Calculated properties

PbLaBiO<sub>6</sub> (P312, #149)
functional: r²SCAN+rVV10
formation energy: -1.80 eV/atom

Ba3Ag4S5 (P-1)
functional: r²SCAN+rVV10
volume: 25.6 Å³/atom